Calculated properties

HfMoP (P$\bar{6}$2m) was studied in WC, where its DOS within ~0.2 eV of E$_{F}$ equals 0.391 states/eV per atom.
Ge2SiN4 (R3m) was studied in DFT-PBEsol (remark: doubtful), where its lattice thermal conductivity in the c direction at 300 K equals 42.50 W m-1 K-1.
LaY2O4I (P4/mmm) was studied in DFT-HSE06, where its formation energy equals -3.29 eV atom⁻¹.
Lu$_{4}$Ir$_{2}$AgAuC$_{2}$ (I4/mmm) ([100], [001] shear strain component = +3.38%) was studied in HISS, where its theoretical band gap equals 0.00 eV.
Within DFT-HSE06, GaAl$_{3}$As$_{4}$ (P3m1) (constrained to the InAl$_{3}$As$_{4}$ lattice) is found to have a theoretical band gap of 1.61 eV. When unstrained Ga0.25Al0.75As (alloy, F-43m) is measured, the band gap is 2.0 eV (300 K, indirect, Schottky barrier photoresponse).
CdPb$_{2}$Se$_{3}$ (P$\bar{3}$m1) was studied in DFT-HSE06, where its bulk modulus B equals 56 GPa.
Within DFT-r2SCAN, ZrVSi (P4/nmm) is found to have a DOS within ~0.2 eV of E$_{F}$ of 0.457 states/eV per atom, an isotropically averaged Drude plasma energy of 3.661 eV, an ab-plane unscreened plasma frequency of 4.084 eV, a c-axis Drude plasma frequency of 2.619 eV, a product of resistivity and electron mean free path, averaged over directions of 17.00 10⁻¹⁶ Ω m² and a basal-plane ρλ of 13.73 10⁻¹⁶ Ω m².
CaV$_{2}$O$_{6}$ (C2/m) (uniaxial strain ε = -1% along [001]) was studied in DFT-PBEsol, where its lowest optical-branch frequency at the BZ center (negative for an imaginary mode) equals 64.64 cm-1, its average electronic part of the relative permittivity equals 3.783 and its long-wavelength refractive index n$_{∞}$ averaged over polarisation directions equals 1.945.
Within DFT-HSE06, Sc$_{2}$Cu$_{2}$S$_{2}$TeSe (Cm) is found to have a unit-cell parameter a of 14.29 Å, a cell parameter along the b axis of 3.829 Å, a cell length c of 6.749 Å, a density ρ of 4.790 g/cm3, an avg. NN distance r$_{NN}$ of 2.440 Å and a cell angle beta (conventional cell) of 113.7 degrees.
Within DFT-PBEsol, LaYO$_{4}$ (Cm) (remark: without LO-TO splitting) is found to have a highest optical phonon frequency at Γ of 840 cm-1.
ZrNi$_{2}$Cu (I4/mmm) was studied in DFT-HSE06, where its DOS within ~0.2 eV of E$_{F}$ equals 0.318 states/eV per atom and its average Fermi velocity equals 5.851 10⁵ m/s.
Within optB88-vdW, KTlTeSe$_{4}$ (Cm) (remark: doubtful: it includes the strain energy of another functional's geometry) is found to have a formation energy of -0.44 eV atom⁻¹.
CaIrCu (Imma) was studied in PET-OMAD-S (machine-learned potential), where its Voigt–Reuss–Hill shear modulus equals 55.38 GPa, its E$_{VRH}$ equals 144.3 GPa, its isotropic Poisson ratio (VRH) equals 0.303, its polycrystalline longitudinal sound velocity equals 4.457 km s⁻¹, its shear sound speed (polycrystalline) equals 2.371 km s⁻¹ and its Debye temperature (elastic) equals 309.1 K.
Within DFT-PBEsol, CeCuOS (P4/nmm) is found to have a DOS within ~0.2 eV of E$_{F}$ of 1.543 states/eV per atom, a spin polarization near the Fermi level of 94.99 % and a highest spin magnetic moment among all atomic sites of 0.776 μ_B.
PtAl$_{7}$ (P$\bar{1}$) was studied in PET-OMAD-S (machine-learned potential) (remark: without LO-TO splitting), where its highest optical phonon frequency at Γ equals 371 cm-1.
Within rev-vdW-DF2, LuCoIrGe₂ (No. 119) ((001) biaxial strain, ε = +0.75%) is found to have a DOS within ~0.2 eV of E$_{F}$ of 0.476 states/eV per atom, a strain energy per atom of 1.559 meV atom⁻¹ and an average in-plane stress (σ$_{xx}$ + σ$_{yy}$)/2 (tensile > 0) of 1.756 GPa.